Simulation summary

With PBEsol+DMFT, we obtain for AuPd3 (I4/mmm, no. 139) a largest screened d-shell local moment in the paramagnetic phase of 0.114 μ_B, a maximum short-time (τ = 0) d-shell moment of 0.694 μ_B and an effective mass enhancement of 1.201. Calculations on Ge2V (P6222, no. 180) with PBEsol+DMFT yield a largest screened d-shell local moment in the paramagnetic phase of 0.321 μ_B, a maximum short-time (τ = 0) d-shell moment of 1.909 μ_B and an effective mass enhancement of 1.306. Calculations on C4HfTi2W (Pmmm, no. 47) with PBEsol+DMFT yield a largest screened d-shell local moment in the paramagnetic phase of 0.023 μ_B, a maximum short-time (τ = 0) d-shell moment of 1.499 μ_B and an effective mass enhancement of 1.036. With PBEsol+DMFT, we obtain for C54 Si2Ti a largest screened d-shell local moment in the paramagnetic phase of 0.066 μ_B, a maximum short-time (τ = 0) d-shell moment of 1.638 μ_B and an effective mass enhancement of 1.095. Calculations on LuMn2Si2 (I4/mmm, no. 139) with PBEsol+DMFT yield a largest screened d-shell local moment in the paramagnetic phase of 1.721 μ_B and a maximum short-time (τ = 0) d-shell moment of 2.476 μ_B. With PBEsol+DMFT, we obtain for CoMo3 (Immm) (+1% uniaxial strain along [001], other dimensions held) a largest screened d-shell local moment in the paramagnetic phase of 0.901 μ_B, a maximum short-time (τ = 0) d-shell moment of 1.764 μ_B and an effective mass enhancement of 2.022. With PBEsol+DMFT, we obtain for LaMgRh4 (F-43m, no. 216) a largest screened d-shell local moment in the paramagnetic phase of 0.102 μ_B, a maximum short-time (τ = 0) d-shell moment of 1.233 μ_B and an effective mass enhancement of 1.202. Calculations on InV2 (I4/mmm, no. 139) with PBEsol+DMFT yield a largest screened d-shell local moment in the paramagnetic phase of 0.303 μ_B, a maximum short-time (τ = 0) d-shell moment of 1.942 μ_B and an effective mass enhancement of 1.389. Calculations on CoGaNi2 (P4/mmm, no. 123) (uniaxial [001] strain of -3%) with PBEsol+DMFT yield a largest screened d-shell local moment in the paramagnetic phase of 1.287 μ_B, a maximum short-time (τ = 0) d-shell moment of 1.710 μ_B and an effective mass enhancement of 3.521. With PBEsol+DMFT, we obtain for CoNi2Pt6Zn3 (C2/m, no. 12) a largest screened d-shell local moment in the paramagnetic phase of 1.579 μ_B, a maximum short-time (τ = 0) d-shell moment of 1.872 μ_B and an effective mass enhancement of 3.133. With PBEsol+DMFT, we obtain for CN2Ti4 (I4/mmm, no. 139) (lattice fixed to that of Hf4CN2) a largest screened d-shell local moment in the paramagnetic phase of 0.206 μ_B, a maximum short-time (τ = 0) d-shell moment of 1.569 μ_B and an effective mass enhancement of 1.261. Calculations on Cs2KMoCl6 (Fm-3m) with PBEsol+DMFT yield a largest screened d-shell local moment in the paramagnetic phase of 2.818 μ_B and a maximum short-time (τ = 0) d-shell moment of 3.002 μ_B. With PBEsol+DMFT, we obtain for Ba3O4Pd (I4/mmm, no. 139) a largest screened d-shell local moment in the paramagnetic phase of 0.000 μ_B and a maximum short-time (τ = 0) d-shell moment of 0.854 μ_B. Calculations on Zr3V3C5N (P4/mmm) (on the lattice of Ti3V3C5N) with PBEsol+DMFT yield a largest screened d-shell local moment in the paramagnetic phase of 0.465 μ_B, a maximum short-time (τ = 0) d-shell moment of 1.805 μ_B and an effective mass enhancement of 1.262. With PBEsol+DMFT, we obtain for CoIr3W2 (R-3m, no. 166) (remark: not the ground state) a largest screened d-shell local moment in the paramagnetic phase of 0.578 μ_B, a maximum short-time (τ = 0) d-shell moment of 1.544 μ_B and an effective mass enhancement of 1.276. Calculations on CoCrN2 (P63mc, no. 186) with PBEsol+DMFT yield a largest screened d-shell local moment in the paramagnetic phase of 0.755 μ_B, a maximum short-time (τ = 0) d-shell moment of 1.814 μ_B and an effective mass enhancement of 2.002.